DFT results

crystal, symmetry, system, theory, remark, ²⁷Al Fermi contact coupling A_iso [MHz], ²⁷Al anisotropic hyperfine constant b (A∥ = a + 2b) [MHz]
α-alumina, "R-3c, #167", "Al-site Mn (Mn_{Al}), charge +1, spin 3/2, about C3 symmetry, nucleus: Al with 6 O at 1.84 to 2.02 Å, 3.57 Å from the atom with the most spin, mean of 3 alike", DD-PBE0 on HSE06 geometries, the isotropic part lacks core polarization, 1.45, 0.54
aluminum nitride, -, "Al-site Na (Na_{Al}), charge +2, spin 1, about C3v symmetry, nucleus: Al with 4 N at 1.86 to 1.92 Å, 1.92 Å from the atom with the most spin, mean of 3 alike", DFT-HSE06, the ground state is unsure; may be spin-contaminated; the isotropic part lacks core polarization, -12.7, 0.49